Simulation summary

formula & symmetry & case & functional & remark & result \\
\hline
4H-SiC & P6_3mc, hexagonal & fluorine–arsenic defect pair (F_C–As_Si), 4H polytype, charge 0, on the Si site with 4 C at 1.89 to 1.90 Å and the C site with 4 Si at 1.89 Å, atom: F with 2 Si at 1.63 to 1.91 Å, part of the defect & HSE06 ΔSCF on r2SCAN geometries & such values missed their lab check, which had only other elements & F 1s core-level binding energy shift relative to substitutional F on the C site in charge state +1 -1.16 eV \\
single In adatom on α-cristobalite SiO2(101) with 2.4 OSiMe3 and 2.4 OH per nm² & - & adsorption only, no surface reaction & rev-vdW-DF2 & the same calculation in r2SCAN+rVV10 missed its lab check; an atom lies within the surface & atomic binding energy to the surface, referenced to the atom in vacuum (positive if bound) 0.56 eV \\
SiH3Cl adsorbed on Si-terminated PtSi(011) (axes b < a < c) precovered with 4.4 PF3 per nm² & - & 1.58 nm² cell & rev-vdW-DF2 & the layer rearranges into a lower form than its reference; the search may have missed a lower arrangement of the layer & net adsorbate charge (Bader partitioning of the electron density) 0.02 e; adsorption-induced work function change 0.08 eV; highest-frequency harmonic mode of the adsorbate 2212 cm-1 \\
amorphous In-Ga-Zn oxide (In:Ga:Zn = 2:1:3) & - & Zn atom (neighbours O at 1.98, 2.00, 2.08 and 2.14 Å; H at 1.87 Å; nearest metal In at 2.92 Å; 1.86 Å from the defect) at interstitial H (charge -1; as H on metal; nearest metals Zn at 1.9 Å, In at 1.9 Å, Zn at 2.1 Å, Zn at 2.2 Å and In at 3.4 Å) & DFT (r2SCAN) & not checked against measurements; a learned potential made the glass; usually not the lowest form at this charge; includes a lasting rearrangement of the glass; without the cell's charged background, about 0.2 eV higher per unit of positive charge; with the core hole its sign may differ & initial-state ΔBE(Zn 1s) vs. the Zn mean in the defect-free film 0.20 eV; initial-state Zn 1s core-level shift (CLS) from the same atom's binding energy in the pristine structure -0.06 eV \\
alpha-Al2O3 & - & zirconium–zirconium defect pair (Zr_Al–Zr_Al), charge 0, atom: O with 2 Al at 1.83 Å and 2 Zr at 2.17 Å, 2.2 Å from the defect & HSE06 ΔSCF on r2SCAN geometries & such values missed their lab check; the ground state's spin is unsure & ΔEB(O 1s) relative to the perfect crystal -0.38 eV \\
γ-polytype InSe (R3m) where As occupies 3.12% of the Se sites, dopant density 5.3 × 10²⁰ cm⁻³ & - & bulk layered, fixed cell of the undoped crystal (r2SCAN+rVV10), periodic neutral dopants, lower-half site (along z) with 3 In nearest neighbors, 3m site, SOC excluded & LAK on r2SCAN+rVV10 geometries & not checked against measurements; another form is close in energy, and other methods may prefer it & host-core-aligned shift of the valence band maximum (VBM) with doping 0.147 eV; fraction of spectral weight preserved at the valence band edge 89 %; atom-projected weight of As at the valence band edge EV 8.6 %; change in CBM energy due to doping, with the host atom cores as reference 0.057 eV; band-unfolding weight of the CBM state 99 %; As share of the CB edge 1.1 % \\
a 6-atom Ni cluster on monolayer MoTe2 & - & unreacted with the surface & r2SCAN+rVV10 & this method missed its lab check; an atom lies within the surface; rests on an intact structure that is metastable against reacting with the surface; the flat form isn't level & relative energy of the upright or heaped isomer with respect to the flat-lying isomer -1.04 eV \\
surface reaction SiH2Cl2_ad → SiH2Cl_ad + Cl_ad on Si-terminated WSi2(112) (tetragonal phase) in the presence of 18.5 coadsorbed W per nm² & - & surface cell area 1.24 nm² & rev-vdW-DF2 & this method missed its lab check on clean surfaces' barriers; an adsorbed state may be short-lived; the layer is metastable; only an estimate, as no saddle converged; further bonds break past the saddle & reverse activation energy relative to the separately adsorbed products 1.23 eV \\
aqueous speciation reaction [NbO(C2O4)(OH)(H2O)2] + C2H2O4 = [NbO(C2HO4)(C2O4)(H2O)2] + H2O & - & ligand, in any protonation state: oxalate & ωB97M-V/SMD//B3LYP-D4 with 12 explicit outer waters plus a DLPNO-CCSD(T) correction found without them & not checked against measurements, and ωB97M-V/SMD's mean absolute error on binding constants is 2.5 log units & log K at 25 °C 0.6 \\
monoclinic ZnGaInO4 & P2/m, monoclinic & vacancy–nitrogen defect pair (v_In–N_O), Ga and Zn ordered in rows, charge +1, spin 1/2, on the In site with 6 O at a mean 2.19 Å and the O site with 1 Ga and 3 In at a mean 2.15 Å, about C1 symmetry, nucleus: In with 6 O at 2.13 to 2.42 Å, 2.84 Å from the atom with the most spin & r2SCAN on HSE06 geometries & - & NQCC of ¹¹⁵In 195 MHz; Voronoi atomic spin population ρ 0.002 electrons \\
reaction Cu(cyclo[CCHCHCHCH])(P(CH3)3)* → Cu(P(CH3)3)* + cyclo[CCHCHCHCH]* on Al/Cu-terminated η2-CuAl(001) (axes b < c < a) & - & - & r2SCAN+rVV10//rev-vdW-DF2 & the same calculation in rev-vdW-DF2 missed its lab check & intrinsic activation energy of the surface step, from the adsorbed reactant 0.72 eV \\
C & Fd-3m & Ni on C's site, charge +1, spin 1/2, about C2v symmetry, nucleus: C with 4 C at 1.47 to 1.55 Å, 2.59 Å from the atom with the most spin, mean of 2 alike & hybrid DFT (HSE06) & - & smallest-magnitude principal value of the ¹³C hyperfine tensor -1.21 MHz; intermediate-magnitude principal value of the ¹³C hyperfine tensor -7.60 MHz; principal ¹³C hyperfine coupling constant of largest magnitude -8.22 MHz; core-polarization contribution to the ¹³C isotropic hyperfine coupling constant -0.26 MHz \\
Ga7AlAs8 & F-43m & Ba on Al's site, an ordered alloy & hybrid DFT (HSE06) & - & Ba–As nearest-neighbour bond length for charge +1 2.88 angstrom; displacement of Ba from the lattice site in charge state +1 1.15 angstrom; Ba–As nearest-neighbour bond length for charge 0 2.93 angstrom; displacement of Ba from the lattice site in charge state 0 0.99 angstrom; Ba–As nearest-neighbour bond length for charge -1 2.93 angstrom; displacement of Ba from the lattice site in charge state -1 0.99 angstrom \\
tetragonal IrO2 & P4_2/mnm, tetragonal & rhenium diffusion by exchange with a vacancy, on the Ir sublattice, in a pair with one Ir vacancy & PBEsol on r2SCAN geometries & the same calculation in r2SCAN missed its lab check; a lower path may be missing & diffusion activation energy at constant vacancy concentration 3.92 eV \\
the reaction Cu(acac)2* → Cu(acac)* + acac* on Al-terminated θ-CuAl2(001) & - & acac: acetylacetonate & harmonic transition-state theory on r2SCAN+rVV10//rev-vdW-DF2 & the same calculation in rev-vdW-DF2 missed its lab check on barriers; the surface itself rearranges; the saddle has no imaginary mode on a rigid slab; it probably has a faster way to split; an earlier saddle may be higher & log10(k1/s⁻¹), forward step, T = 200 °C 7.1; log10(k1/s⁻¹), forward step, T = 300 °C 8.1; log10(k1/s⁻¹), forward step, T = 400 °C 8.8 \\
t-ZrO2 (101) slab in vacuum (P42/nmc, 6 cation layers) & - & indexed to lattice parameters 3.6, 3.6 and 5.2 Å, clean slab, each 45 Å² surface cell containing 1 O vacancy and 1 Ba on second-cation-layer Zr sites & r2SCAN+rVV10 & not checked against measurements & average effective coordination number of Ba 8.5; average Ba–ligand distance in the first coordination shell 2.624 angstrom; average Bader charge on the barium atoms 1.55 e; distance from the O vacancy to the nearest Ba atom 1.77 angstrom; mean change in the vectors of bonds distant from the dopant sites 0.06 angstrom \\
a-In–Ga–Zn–O with cation ratio In:Ga:Zn = 3:1:1 & - & Ga atom (bonded to 4 O; 3.90 Å from the defect) at an O vacancy holding one H (charge +1; as H on metal; the missing O was bonded to 4 In; nearest metals In at 2.1 Å, In at 2.2 Å, In at 2.6 Å, In at 2.6 Å and In at 3.7 Å) & DFT (r2SCAN) & not checked against measurements; a learned potential made the glass; without the cell's charged background, about 0.2 eV higher per unit of positive charge; with the core hole its sign may differ & initial-state ΔBE(Ga 1s) vs. the Ga mean in the defect-free film 0.62 eV; initial-state Ga 1s core-level shift (CLS) from the same atom's binding energy in the pristine structure 0.26 eV \\
A-La2O3 & - & zirconium–silicon defect pair (Zr_La–Si_La), charge +2, C1 but nearly Cs symmetry, local vibrational mode: the 2nd highest of 4 found about its light atoms & PBEsol at r2SCAN's lattice & its lab check passed, but had no case like this & harmonic wavenumber ν̃ 804 cm-1 \\
the reaction SiH4* → SiH3* + H* on Si-terminated TaSi2(10-12) precovered with 7.9 CH3O per nm² & - & 1.53 nm² cell & rev-vdW-DF2 & this method missed its lab check on clean surfaces' barriers; the layer has a lower arrangement that the search missed; the surface itself rearranges; counts from the reactant's rearranged layer; the top may be too high, as its layer is in a higher form than the reactant's; the search may have missed a lower arrangement of the layer; may include a further rebuilding of the surface; it binds differently on the clean surface & ΔETS relative to the clean surface (gas-phase reference for both) 0.82 eV \\
a-HfO2 with OH coverage of 6.7 nm⁻² & - & C atom (in C9H17N2Zr; bonded to 3 H and N; C-N 1.47 Å) of the adsorbed product of the step O-H* + ZrCp(NMe2)3 → O-Zr(C5H5)(NMe2)2* + HNMe2, surface coverage 0.84 nm⁻² & r2SCAN on r2SCAN+rVV10 geometries & one small patch, and a learned potential made the glass; the product may have lower forms & ground-state Bader charge of C 0.26 e; Bader atomic charge q(C) in the core-hole final state, hole charge counted -0.82 e; Bader electrons gained by the adsorbate upon core-hole creation (overestimates the charge transfer) 0.13 \\
bare Al(111) substrate & - & ordered monolayer of the phosphonic acid C12H27O3P (R-PO(OH)2 → RPO3* + H2, R = dodecyl) & r2SCAN+rVV10 on rev-vdW-DF2 geometries & not checked against measurements; a thicker slab binds a little more weakly; a small difference, which magnifies errors & ΔE_rxn per additional molecule for a coverage change from 3.63 to 4.15 nm⁻² (exothermic if negative) -4.6 eV \\
clean NiAl(110) surface after addition of 8.7 Cl/nm² & - & recoil ejection of Cl from the surface, kick along the outward normal to the Cl atom, which has 1 Cl-Ni and 2 Cl-Al bonds to the surface and is outermost, 0.92 nm² cell at 0 K & r2SCAN molecular dynamics & not checked against measurements; the fragment may still share charge with the slab where its flight was stopped; from the kinematics of one elastic head-on hit from behind, so not a sputtering threshold & minimum He projectile energy E_min for the threshold recoil 10.3 eV; minimum Ne projectile energy E_min for the threshold recoil 4.04 eV; minimum Ar projectile energy E_min for the threshold recoil 3.75 eV; minimum Kr projectile energy E_min for the threshold recoil 4.47 eV; minimum Xe projectile energy E_min for the threshold recoil 5.58 eV; minimum electron kinetic energy needed to reach the recoil threshold 57.2 keV \\
ZrHfO4 & Pc, monoclinic & manganese-for-hafnium substitution (Mn_Hf), polar orthorhombic phase, Hf and Zr in alternate (001) planes, charge +1, spin 2, about C1 symmetry, nucleus: Mn with 6 O at 1.87 to 1.99 Å, part of the defect and with the most spin & DD-PBE0 on HSE06 geometries & not checked against measurements; a state with opposed spins is lower; the ground state is unsure & nuclear quadrupole coupling constant of ⁵⁵Mn -10.0 MHz \\
polar o-HfO2 with 12.5% of the cations replaced by Gd and 3.12% of the O sites left vacant as compensation & - & lattice-matched to the polar phase's (111) plane under 0% biaxial strain, own minimum-energy orientation, cation disorder from a single Hf28Gd4O62 SQS & HSE06 on r2SCAN+rVV10 geometries & not checked against measurements & relative energy with respect to the ferroelectric Pca2_1 film 0.0 meV per formula unit \\